## monoclinic ZnGeO₂ (space group C2/m, #12)
rev-vdW-DF2 results
calculated direct band gap: 1.414 eV

## GeSiO4 (space group P21/c)
r2SCAN meta-GGA results
calculated direct band gap: 3.986 eV

## CdGa2Te4 (space group I-4), on the lattice of CdIn2Te4
HSE06@PBE results
calculated direct band gap: 1.358 eV

## LuBiAl2O6 (space group Fm-3m), at 9 GPa
PBE0@PBE results
calculated direct band gap: 4.924 eV

## hexagonal MoSeTe (space group P6̄m2, #187)
PBE+D3(BJ) results
calculated direct band gap: 0.687 eV

## W4S7Se (space group P3m1), +5.4% shear strain between [1-100] and [0001]
DFT-LDA results
calculated direct band gap: 1.375 eV

## zinc-blende GaN (space group F-43m)
HSE06@PBE results
calculated direct band gap: 2.906 eV
experimental value: band gap = 3.28 eV (zincblende)

## B3 aluminium arsenide, +0.75% (001) biaxial strain
PBEsol0 results
calculated direct band gap: 3.068 eV
experimental value: unstrained AlAs (zincblende, F-43m): smallest direct gap = 3.14 eV (300 K, transmission)